Computed values

- TaN (Fm-3m), isolated [100] nanowire with a diameter of 0.74 nm, made, 18 atoms/cell, cell formula Ta9N9: RPBE on rescaled r2SCAN geometries DOS at EF 0.235 states/(eV atom)
- single Rh-for-Ti substitution 4.0 Å under the terminating Al plane of Al3Ti(110): BEEF-vdW on rescaled rev-vdW-DF2 geometries (remark: the same calculation in rev-vdW-DF2 missed its lab check on pure metals) substitution energy E_sub (Rh on the Ti site, elemental solid reference states) -0.56 eV
- reaction Al(C2H5)2(Cp)* → Al(C2H5)(Cp)* + C2H5* on Al-terminated θ-CuAl2(001): r2SCAN+rVV10//rev-vdW-DF2 (remark: the same calculation in rev-vdW-DF2 missed its lab check; an adsorbate's ring lies on the surface, and has nearly left its metal) activation energy from the adsorbed reactant 0.29 eV
- CdSe (P63mc), He_i at the I2 fault lying in the (0001) plane, charge state 0, relative to its most stable bulk site: PBEsol on rescaled r2SCAN geometries (VASP) (remark: not checked against measurements) relative energy of the site coordinated by 4 Cd, 1.3 Å from the fault centre towards the cation-terminated face 0.115 eV
- wurtzite AlN (P63mc), Os on Al's site, charge -2, spin 3/2, about C3v symmetry, nucleus: Al with 4 N at 1.87 to 1.90 Å, 5.22 Å from the atom with the most spin, mean of 6 alike: r2SCAN on HSE06 geometries ²⁷Al CQ 2.35 MHz, Voronoi spin population of the atom 0.004 electrons
- (0001) surface of α-quartz (SiO2) with 9.7 geminal silanol groups per nm², C atom (in a molecule with no bond to the surface; bonded to 3 H and C; one of 2 alike) of intact adsorbed iPrOH, coverage 0.70 × 10¹⁴ cm⁻²: HSE06 ΔSCF on r2SCAN+rVV10 geometries (remark: its lab check passed, but had no case like this) C 1s core-level binding energy (CLBE, from the surface's pre-adsorption vacuum level, aligned to one measured peak) 290.33 eV
- GaN(10-10) with each surface Ga terminated by one F and each surface N by one H, etch step *GaF + *NH + HF(g) + HF(g) → *GaF-F + *NH-H + HF(g) (HF splitting its H-F bond over GaF and NH, with a second HF as the proton's relay), 0.99 nm² surface cell: rev-vdW-DF2//r2SCAN+rVV10 (remark: not checked against measurements; a better way to the gas may need less) desorption energy of the gas-phase product 0.46 eV
- S diffusion along the Σ9 (221)[1-10] symmetric tilt grain boundary in fcc Rh: r²SCAN (remark: this method missed its lab check) Em of the substitutional S–Rh vacancy pair along [1-10] 0.96 eV, Em of the substitutional S–Rh vacancy pair along [11-4] 1.40 eV, barrier to sulfur migration by an interstitial or interstitialcy mechanism along [1-10] 0.75 eV
- decomposition of AlI3* to AlI2* + I* over aluminum-terminated Al3Ta(110) with preadsorbed tantalum (17.9 atoms/nm²), surface cell area 1.4 nm²: RPBE//rev-vdW-DF2 (remark: further bonds break past the saddle) energy of the activated complex relative to the reactant in the gas phase -3.10 eV, ΔETS relative to the clean surface (gas-phase reference for both) -1.77 eV
- In-Zn-O in the amorphous phase (In:Zn at. ratio 1:5), nearest metal to an H on metal at an O vacancy holding two H (charge +2): LAK on r2SCAN geometries (remark: such values missed their lab check; a learned potential made the glass; some sites include a lasting rearrangement of the glass) site-averaged magnitude of the ⁶⁷Zn NMR quadrupolar coupling C_Q (5 such Zn sites) 13.7 MHz, minimum absolute nuclear quadrupole coupling constant C_Q of zinc-67 among 5 sites where that atom is zinc 6.6 MHz, maximum magnitude of the ⁶⁷Zn quadrupolar coupling constant C_Q over 5 sites where that atom is Zn 22.8 MHz, 1σ dispersion in the magnitude of C_Q (e²qQ/h) for ⁶⁷Zn over 5 zinc sites 6.0 MHz
- the aqueous equilibrium [Au(NH2OH)(H2O)]⁺ ⇌ [Au(NH2OH)(OH)] + H⁺, ligand, in any protonation state: hydroxylamine: ωB97M-V/SMD//B3LYP-D4 with 12 explicit outer waters (remark: this method missed its lab check; the method's mean absolute error on like measurements is 1.6 log units) dissociation constant (pKa, 25 °C) 6.6, ΔG°_rxn(25 °C) 37.9 kJ/mol
- fluorinated anatase TiO2(001), with 4.7 terminal F per nm², etch step HCl(g) → Cl (on 1 Ti) + H (on 1 O), with the surface's Ti-F formed (HCl splitting its H-Cl bond, starting over Ti and O), 1.28 nm² cell: ωB97M-V//r2SCAN+rVV10 (remark: not checked against measurements) binding energy of the reactant on the surface before reaction (negative if bound) -0.22 eV, energy change from the separated reactants to the product -0.62 eV
- Ga-Zn-O in the amorphous phase (Ga:Zn at. ratio 5:1), O atom (bonded to 3 Ga; 2.77 Å from the defect) at interstitial H (charge -1; as a hydroxyl; nearest metals Ga at 2.5 Å, Ga at 2.5 Å, Ga at 2.5 Å, Zn at 2.6 Å and Ga at 3.2 Å): r²SCAN (remark: not checked against measurements; a learned potential made the glass; metals trap two of the electrons; without the cell's charged background, about 0.2 eV higher per unit of positive charge; with the core hole its sign may differ) initial-state chemical shift of the O 1s binding energy from its mean in the defect-free film 0.53 eV, defect-induced initial-state shift in the O 1s binding energy of the same atom 0.02 eV
- monoclinic Ga2O3, Mg at the Ga position paired with Fe at the Ga position, q = +1, S = 3/2, 6-fold and 6-fold coordinated Ga sites with mean O–Ga distances of 2.00 and 2.00 Å, approximate C1 symmetry: DD-PBE0 on HSE06 geometries (remark: the ground state is unsure) total iron spin population 2.89 electrons, total gallium spin population 0.03 electrons, total magnesium spin population 0.00 electrons, total oxygen spin population 0.08 electrons
- ZnSe (F-43m) with P replacing 3.12% of the Se atoms (6.9×10²⁰ cm⁻³), periodic neutral impurities, r2SCAN lattice of the undoped host, spin-orbit coupling neglected: TASK on r2SCAN geometries (remark: not checked against measurements) calculated host Eg without dopants 2.813 eV
- amorphous In-Ga-Zn oxide (In:Ga:Zn = 1:1:2), O atom (bonded to 1 In, 1 Ga and 1 Zn; 2.88 Å from the defect) at two interstitial H from a split H2 (charge 0; as one H on metal and a hydroxyl; the metals nearest to either H are Zn at 1.6 Å, Zn at 2.5 Å, In at 2.6 Å, In at 2.6 Å and In at 2.8 Å): r²SCAN (remark: not checked against measurements; a learned potential made the glass; with the core hole its sign may differ) initial-state chemical shift of the O 1s binding energy from its mean in the defect-free film -0.16 eV, defect-induced initial-state shift in the O 1s binding energy of the same atom -0.28 eV
- clean (110) surface of tantalum, C atom (in C8H10O2Ru; bonded to O and Ru, and to 3 Ta of the surface; one of 2 alike) of the adsorbed product of the step Ru(dmbd)(CO)3 → Ru(dmbd)(CO)2* + CO* (dmbd = 2,3-dimethylbutadiene), coverage 0.81 × 10¹⁴ cm⁻²: r2SCAN on r2SCAN+rVV10 geometries (remark: the product may have lower forms) max–min spread in initial-state C 1s chemical shifts among like atoms 0.09 eV
- amorphous In-Ga-Zn oxide (In:Ga:Zn = 3:2:1), O atom (neighbours In at 2.08 Å (which has 5 O), In at 2.12 Å (6 O), In at 2.15 Å (6 O), In at 2.18 Å (6 O)), defect-free, quenched sample 8: r²SCAN (remark: not checked against measurements; a learned potential made the glass) initial-state chemical shift of the O 1s binding energy from its mean in the defect-free film -0.08 eV
- nitrogen vacancy near the interface of (1-100)-oriented GaN with SiO2, distance from interface 2 into GaN = 1.8 Å, 4 bonds to Ga: TASK (remark: one site in one model; the defect moves or rebonds away from this site; a charge may be bound only by the small cell; the same calculation in HSE06 missed its lab check) Fermi level position above the GaN VBM where the stable charge state changes between +3 and +1 0.74 eV
- TiAlN2 (I41/amd), Sb on Al's site, an ordered alloy: optB86b-vdW on r2SCAN geometries (remark: not checked against measurements) solution energy of Sb relative to bulk Sb and bulk Al 7.30 eV
- In-Ga-O in the amorphous phase (In:Ga at. ratio 1:5), pristine structure: r2SCAN with semicore states (remark: such values missed their lab check; a learned potential made the glass) average magnitude of the ⁷¹Ga quadrupole coupling constant C_Q, maximum of 8 quenched samples 20.2 MHz, 1σ variation of the mean ⁷¹Ga C_Q magnitude across 8 quenched samples 1.0 MHz
- ZnO (space group P63mc) doped with 1.2×10²¹ cm⁻³ Mn (2.78% of the Zn sublattice), periodic neutral impurities, r2SCAN lattice of the undoped host, spin-orbit coupling neglected: TASK on r2SCAN geometries (remark: not checked against measurements; the valence band edge is ill-defined) calculated mean energy of the majority-spin Mn d level in the gap relative to the VBM 0.59 eV, calculated bottom edge of the Mn d level (majority spin) in the gap relative to the VBM 0.49 eV, calculated E_top(Mn d, majority spin, in gap) − E_VBM 0.69 eV, occupation of the in-gap Mn d level in the majority-spin channel 100 %, Mn site-projected fraction of the majority-channel Mn d-like gap level 60 %
- hydroxylated monoclinic HfO2(-111) with terminal and bridging OH densities of 2.3 and 2.3 nm⁻² respectively, band of the antisymmetric Hf-O stretch of O bonded to three Hf and Ru (mixed with the Hf-O stretch of O bonded to two Hf and Ru; the lower in wavenumber of 2 such; 2 modes per cell) at the reacting site after the step O-H* + RuCp2 → O-Ru(C5H5)* + CpH, cell area 1.3 nm²: rev-vdW-DF2 (remark: the product may have lower forms) mean bond distance of the stretching bonds 2.199 Å
- the product complex of the gas-phase ligand exchange SnH3(CH3) + AlH3 → SnH4 + AlH2(CH3), singlet: ωB97X-D3(BJ) relative entropy at 298 K and 1 bar (vs. separated reactants) -114.5 J/(mol K), Sn–Al distance for the extra bond between the two reactants 3.12 Å, MBO(Sn–Al) for the additional bond between reactants 1 and 2 0.20, Hirshfeld charge of the first reactant fragment 0.03 e